formula; space group; method; real permittivity ε′ at 633 nm; imaginary part of the relative permittivity at 633 nm
Rb2Te2Se3; C2/m; r2SCAN+rVV10; 2.6; 6.2
ScCo2Al10; Cmcm; r²SCAN; -0.67; 34
YMgRh4; F-43m; r²SCAN; -13; 26
Th2SbN2; I4/mmm; r²SCAN; 5.4; 1.3
LaNi2Cu3; P6/mmm; r²SCAN; -7.0; 19
Bi2RhSr; P4/nmm; r2SCAN+rVV10; -6.8; 14
RuNiY2; Fm-3m; r²SCAN; -2.6; 12
Sc3Zn2Al; Cmmm; r²SCAN; -0.12; 23
BaSr4In2; R-3m; r²SCAN; -2.1; 14
AgPd2Mg8; C2/m; r²SCAN; -13; 22
NiSnBi; R-3m; r2SCAN+rVV10; -0.80; 20
CuCa; P63/mmc; r2SCAN+rVV10; -10; 5.9
NiZrSi; Pnma; r²SCAN; 4.0; 22
InIrBa; C2/m; r²SCAN; 1.7; 11
PdIrSb4; P21/c; r²SCAN; 11; 30
Bi3In8; C2/m; r2SCAN+rVV10; -29; 30